First-principles data

compound & symmetry & theory & remark & enthalpy of formation [eV per atom] & experiment \\
\hline
KRhTe2 & P-3m1, trigonal & r2SCAN+D3(BJ) & - & -0.75 & - \\
RbSc5Te4Se4 & Cm, monoclinic & PET-OMat-S (machine-learned potential) & - & -1.47 & - \\
tetragonal dizinc titanate & - & HSE06 hybrid DFT & - & -2.25 & formation enthalpy = -1649.8 kJ/mol (tetragonal, 298 K) \\
MoW3Os2Te8 & P1, triclinic & DFT (PBEsol) & - & -0.14 & - \\
Ag3In2GaSe6 & C2 & PET-OMat-S (machine-learned potential) & - & -0.43 & - \\
Bi2Sb4Se9 & P-1, triclinic & r2SCAN+D3(BJ) & - & -0.33 & - \\
Ag7In2Sn & Cm, monoclinic & GAM & - & -0.05 & - \\
MgCdTe2 & I-42d & r2SCAN meta-GGA & - & -0.81 & - \\
Pt3Cu4Al & R3m & r2SCAN meta-GGA & - & -0.12 & - \\
U2RuC2 & I4/mmm & DFT-LDA & - & -0.15 & - \\
In2TeSe & P-3m1, trigonal & DFT-LDA & - & -0.36 & - \\
Sr2TeH2 & I4/mmm, tetragonal & r2SCAN+D3(BJ)-ATM+SOC & doubtful: it includes the strain energy of another functional's geometry & -1.23 & - \\